cyclo[CH2CH2CH2CH2CH2CH2]* -> cyclo[CH2CH2CH2CH2CH2CH]* + H* on Si-terminated Mo5Si3(110) by harmonic transition-state theory on r2SCAN+rVV10//rev-vdW-DF2 (remark: the same calculation in rev-vdW-DF2 missed its lab check on barriers; no saddle was found on the path) => log10 of the forward rate constant in s⁻¹ (200 °C) 2.0, log10 of the forward rate constant in s⁻¹ (300 °C) 3.9, log10 of the forward rate constant in s⁻¹ (400 °C) 5.2, log10 of the backward rate constant in s⁻¹ (300 °C, per site at unit coverages) 2.1, log10 of the reaction probability per collision from the gas (300 °C) -7.1
4H-SiC, boron interstitial, 4H polytype, charge +2, spin 1/2, about C3v symmetry, nucleus: B with 3 C at 1.66 to 1.67 Å and 3 Si at 2.15 Å, part of the defect and with the most spin by HSE06 (remark: in a test radical the isotropic part was over 25% off the all-electron value) => isotropic ¹¹B hyperfine coupling a 249 MHz, axial ¹¹B hyperfine coupling b (A∥ = a + 2b) 28.8 MHz
gas-phase silyl group transfer between SiF4 and Si2H6 producing SiH3SiF3 and SiH3F by ωB97M-V//ωB97X-D3(BJ) => Eckart tunneling factor at the highest transition state (100 °C) 1, Eckart tunneling factor at the highest transition state (200 °C) 1, Eckart tunneling factor at the highest transition state (300 °C) 1, Eckart tunneling factor at the highest transition state (400 °C) 1
GaAs [F-43m], Fe on Ga's site at the coherent twin boundary on (111), a rotation twin, charge 0 by HSE06 on r2SCAN geometries (VASP) (remark: not checked against measurements) => segregation energy (on the site nearest the fault plane, negative if bound) -0.023 eV
gas-phase reaction GaMe2(GeH3) → GaMe2 + GeH3 by a collision-limit estimate on ωB97M(2)//PBE0-D3(BJ) (remark: not checked against measurements) => log10 of an upper bound on the high-pressure rate constant in s⁻¹ (200 °C) -14.5, log10 of an upper bound on the high-pressure rate constant in s⁻¹ (300 °C) -9.1, log10 of an upper bound on the high-pressure rate constant in s⁻¹ (400 °C) -5.2
non-crystalline sp² BN, reaction B-N + NH3 → B-NH2 + H-N of one molecule with one B-N bond, at one 1.48 Å bond picked for a low transition state, with the attacked B bonded to 3 N, and the leaving N to 3 B at angles of 102° and 143° to the bond, at the transition state by r2SCAN+rVV10 (remark: the glass is a bond-switching model; the highest of 2 saddles) => Bader charge of the attacked B 2.22 e, Bader charge of the leaving N -2.10 e, Bader charge of the molecule's N -1.48 e, Bader charge of the transferred H 0.47 e
gaseous AlMe2(vinyl), name: dimethyl(vinyl)aluminium by ωB97X-D3(BJ) => zero-point energy 3.082 eV
fluorine substituting for oxygen in amorphous indium gallium zinc oxide (In:Ga:Zn = 1:4:1), at an O site originally bonded to Ga at 1.87 Å, Ga at 2.10 Å, In at 2.18 Å by DD-PBE0 (remark: a learned potential made the glass; not checked against measurements; one site in one model) => reaction energy of filling the O vacancy (negative if favourable) (from ½F2, charge 0 when empty and +1 when filled, Fermi level at the conduction band minimum) -4.69 eV, reaction energy of filling the O vacancy (negative if favourable) (from ½F2, charge +2 when empty and +1 when filled, Fermi level at the conduction band minimum) -5.00 eV
parallel bilayer of boron phosphide on MoS2 in AbA Ca stacking, sites lettered from the bottom, anions in capitals, strained to a common lattice by LDA (remark: not checked against measurements) => energy relative to AbA Bc stacking 45.48 meV per unit cell, interlayer spacing between the facing atomic planes 3.493 Å, electrostatic potential step (vacuum above minus below) 236.4 mV, interlayer breathing mode of rigid layers 49.0 cm-1
amorphous MoO3 with 4.1 OH per nm² (a model of molybdenum's native oxide), reaction O-H* + MoO2Br2 → O-MoOBr2(OH)*, 1.46 nm² cell, gas at 10 Pa by transition-state theory on rev-vdW-DF2//r2SCAN+rVV10 (remark: this method missed its lab check on sticking probabilities; an upper limit; from a constrained structure, not a true saddle; one patch of a glass that a learned potential made; with estimated vibrations) => log10 of the rate constant of the reaction from the adsorbed state in s⁻¹ (250 °C) 8.1
the reaction CH3CH(CH)NCH* → CH3CHCH* + HCN* on Al/Co-terminated CoAl(110) by rev-vdW-DF2 => N-C distance in the transition state (breaking bond) 1.89 Å, magnitude of the transition state's imaginary frequency (rigid slab) 434 cm-1, net Bader charge on the adsorbate in the transition state -1.85 e, zero-point correction to the forward barrier -0.10 eV
amorphous Ga-Zn oxide (Ga:Zn = 1:5), Zn atom (bonded to 4 O; 3.64 Å from the defect) at interstitial H (charge -1; as H on metal; nearest metals Zn at 1.6 Å, Zn at 1.7 Å, Zn at 3.2 Å, Zn at 3.2 Å and Zn at 3.2 Å) by HSE06 on r2SCAN geometries (remark: such values missed their lab check; a learned potential made the glass; usually not the lowest form at this charge) => quadrupole coupling C_Q of ⁶⁷Zn -21.0 MHz
orthorhombic ZrO2 (Pca21, No. 29) with 6.25% of its cations replaced by Y, one (001) cation plane being filled before the adjacent one is started, and 1.56% of its O sites left vacant to balance the charge, stress-free, Zr30Y2O63 cell, uniform polarization reversal through the tetragonal structure by r²SCAN (remark: the same calculation in r2SCAN+rVV10 missed its lab check; real films switch at far lower fields) => intrinsic coercive field from the path's steepest slope (forward) 5.1 MV/cm, intrinsic coercive field from the path's steepest slope (backward) 5.1 MV/cm
c-Si, boron interstitial, charge 0, spin 1/2, about Cs symmetry, nucleus: Si with 1 B at 1.98 Å and 3 Si at 2.36 to 2.52 Å, part of the defect, 1.98 Å from the atom with the most spin by PBEsol on HSE06 geometries (remark: this charge is never the stable one) => net spin on the atom (in its Voronoi cell) 0.039 electrons
gas-phase reaction SiH2(NEt2)2 + H2O → SiH2(NEt2)(OH) + HNEt2 by r2SCAN-D4//PBE0-D3(BJ) (remark: not checked against measurements) => reaction enthalpy at 298 K -44.2 kJ/mol
amorphous multicomponent oxide with In, Ga and Zn cations in a mole ratio of 4:1:1, O atom (neighbours Ga at 1.80 Å (which has 4 O), Ga at 1.92 Å (5 O), In at 2.11 Å (5 O); 3.92 Å from the defect) at interstitial H (charge -1; as H on metal; nearest metals In at 1.8 Å, Zn at 2.1 Å, In at 2.6 Å, Zn at 2.8 Å and In at 3.0 Å) by r2SCAN ΔSCF (remark: not checked against measurements; a learned potential made the glass; usually not the lowest form at this charge; without the cell's charged background, about 0.2 eV higher per unit of positive charge) => core-level O 1s binding-energy shift (relative to its element's mean in the defect-free film) 0.05 eV
Cl⁻ loss from gaseous AlCl3(thf) upon electron attachment to leave AlCl2(thf), thf: tetrahydrofuran by PBE0-D3(BJ)//ωB97X-D3(BJ) (remark: not checked against measurements) => thermochemical threshold energy at 0 K 1.72 eV
gas-phase ion-pair formation e⁻ + SnH(NMe2) → SnH⁺ + NMe2⁻ + e⁻ by r2SCAN-D4//ωB97X-D3(BJ) (remark: not checked against measurements) => thermochemical threshold energy at 0 K 9.62 eV
the reaction CH3NH* → CH2NH* + H* on CsCl-type RuSi(110) by non-spin-polarized r2SCAN+rVV10//rev-vdW-DF2 in VASP (remark: the same calculation in rev-vdW-DF2 missed its lab check; these minima needn't be the lowest) => forward barrier from the local minimum just before the transition state 0.873 eV, reverse barrier from the local minimum just after the transition state 0.249 eV
Si3≡C• center with its central C replaced by B near the polar-face 4H-SiC/SiO2 interface, 0.9 Å into the 4H-SiC from interface 2, the C face, (000-1), of 4H-SiC against SiO2 by TASK (remark: one site in one model; the same calculation in HSE06 missed its lab check) => transition level above valence band of 4H-SiC (0/-1) 2.00 eV
gaseous TaMeCl4⁻, doublet, anion of: tetrachloro(methyl)tantalum by ωB97X-D3(BJ) => Hirshfeld charge on the Ta atom 0.43 e, Hirshfeld charge on the methyl ligand -0.22 e, least positive Hirshfeld charge on one Cl atom -0.34 e, most positive Hirshfeld charge on one Cl atom -0.25 e, Hirshfeld spin population on the Ta atom 0.79, Hirshfeld spin population on the methyl ligand 0.04
low-density amorphous structure of InGaZnO4 at 5.53 grams per cubic centimetre, O atom (neighbours Ga at 1.81 Å (which has 3 O), Zn at 1.96 Å (4 O), In at 2.07 Å (5 O); 2.7 Å from the defect) at an O vacancy (charge +1; the missing O was bonded to 2 In, 1 Ga and 1 Zn; nearest metals Zn at 1.7 Å, Ga at 1.9 Å, In at 2.3 Å, In at 2.7 Å and Zn at 3.8 Å) by HSE06 on r2SCAN geometries (remark: a learned potential made the glass; this form is never the stable one in HSE06) => net s spin on the atom (in its PAW sphere) 0.004 electrons, net p spin on the atom (in its PAW sphere) 0.065 electrons
Q³ α-cristobalite SiO2(101) surface (4.9 SiOH nm⁻²), band of the umbrella of SiH3 bonded to O (mixed with the Si-O stretch of O bonded to Hf and Si; antisymmetric Hf-O stretch of O bonded to Hf and Si; the higher in wavenumber of 2 such; one mode per cell) at the reacting site after the step Hf-O-H* + SiH3(NiPr2) → Hf-O-SiH3* + HNiPr2 (earlier: HfCl4 binds at O-H and loses Cl as HCl, then H2O replaces the grafted group's Cl with OH, releasing HCl (three times)), 1.6 nm² cell by PBEsol (remark: such values missed their lab check in r2SCAN+rVV10; the product may have lower forms) => harmonic wavenumber 1002 cm-1
ionization of [Zr(O2)(OH)2(H2O)2] in water to its conjugate base [Zr(O2)(OH)3(H2O)]⁻ and H⁺, ligand, in any protonation state: peroxide by r2SCAN-D4/SMD//B3LYP-D4 with 12 explicit outer waters (remark: the same calculation in ωB97M-V/SMD missed its lab check; the method's mean absolute error on like measurements is 2.6 log units) => pKa at 25 °C 2.3